DFT (r2SCAN) run on YBS3 (C2/m) finished: volume = 18.2 Å³/atom